[Ni(H2P2O7)(H2O)5] in aqueous solution, octahedral, triplet, ligand bound by 1 phosphoryl O, protonated at phosphoryl O ×2; ligand, in any protonation state: pyrophosphate; B3LYP-D4/C-PCM with 12 explicit outer waters; dav(Ni–O_phosphoryl) 2.080 angstrom; average Ni–O distance to the coordinated water molecules 2.105 angstrom; number of hydrogen bonds accepted from the solute by outer-shell water molecules 8; nHB accepted from outer-shell waters 9
[Ni(HPO4)(H2O)5] in aqueous solution, octahedral, triplet, ligand bound by 1 phosphoryl O, protonated at phosphoryl O; ligand, in any protonation state: phosphate; B3LYP-D4/C-PCM with 12 explicit outer waters; dav(Ni–O_phosphoryl) 2.090 angstrom; average Ni–O distance to the coordinated water molecules 2.113 angstrom; number of hydrogen bonds accepted from the solute by outer-shell water molecules 9; nHB accepted from outer-shell waters 9